Within SevenNet-l3i5 (machine-learned potential), the V<sub>Ge</sub><sup>×</sup> defect in Ge<sub>2</sub>Ir (Fm-3m) (in the germanium-rich limit, using a cell of 24 atoms) is found to have an E<sub>form</sub> of 1.08 eV.

MnNi<sub>2</sub>Zn (Fm-3m) was studied in HISS, where its net magnetic moment μ equals 1.31 μB/atom.